Simulation summary

HSE06 hybrid DFT gives N on Si's site near the interface of nitrided SiO2 on Si(001) (distance from interface 1 into the Si: 2.6 Å) (remark: one site in one model; shallow levels aren't counted; includes a wider rearrangement of the stack; its rebonding leaves an atom further out short of a bond) a thermodynamically stable charge state with the Fermi level at the Si valence band maximum of 1 e and a stable charge state with the Fermi level at the conduction band minimum of Si of -1 e.
TASK predicts that a Si vacancy near the interface of Si2N2O on Si(001) (0.9 Å into the Si from interface 1, at a site bonded to 2 N + 2 Si) (remark: one site in one model; shallow levels aren't counted; a nearby site is lower; a lower state of another sort isn't counted; includes a wider rearrangement of the stack; the carrier is trapped on other atoms nearby; its rebonding leaves an atom further out short of a bond) has a thermodynamically stable charge state with the Fermi level at the Si valence band maximum of 1 e and a stable charge state with the Fermi level at the conduction band minimum of Si of -1 e.
r2SCAN meta-GGA gives O interstitial close to the Si(001)/HfSiO₄ interface (0.8 Å into the amorphous HfSiO4 from interface 2, the lower (001) face of Si against HfSiO4, bonded to 2 Hf at charge 0, bonded to 1 Hf + 1 Si at charge -2) (remark: one site in one model; shallow levels aren't counted; includes a wider rearrangement of the stack; the defect moves or rebonds away from this site; its depth differs with its charge) a thermodynamically stable charge state with the Fermi level at the Si valence band maximum of 0.00 e and a stable charge state with the Fermi level at the conduction band minimum of Si of -2 e.
TASK predicts that V_Si plus added H close to the interface between Si₃N₄ and Si(001) (distance from interface 1 into the Si: 3.8 Å) (remark: one site in one model; shallow levels aren't counted; the passivant doesn't stay bonded at the defect; includes a wider rearrangement of the stack; a broken-symmetry spin state) has a thermodynamically stable charge state with the Fermi level at the Si valence band maximum of 1 e and a stable charge state with the Fermi level at the conduction band minimum of Si of -2 e.